Simulation summary

Cs2WCl6 in Fm-3m, No. 225, lattice parameters set to Rb2WCl6 values; DFT-PBE; compression modulus: 16 GPa
Ti2MnIr in P4/mmm, No. 123; PET-OMat-S (machine-learned potential); compression modulus: 204 GPa
cristobalite-type AlPO4 in I-4, No. 82; DFT-r2SCAN; compression modulus: 21 GPa; vs experiment: AlPO4 (berlinite, P3121): bulk modulus = 29.3 GPa (single crystal, 298 K, adiabatic)
In3GaN4 in R3m, No. 160; DFT-PBEsol; compression modulus: 144 GPa
Cd2MgS2Se in P3m1, No. 156; DFT-PBE; compression modulus: 51 GPa
ScYAlN3 in P3m1, No. 156; DFT-PBE; compression modulus: 190 GPa
Sc2YN3 in Immm, No. 71; DFT-PBEsol; compression modulus: 194 GPa
rock-salt InAs; DFT-PBE; compression modulus: 62 GPa; vs experiment: bulk modulus = 40.6 GPa (rock-salt, high-pressure phase, extrapolated to zero pressure, EDXD)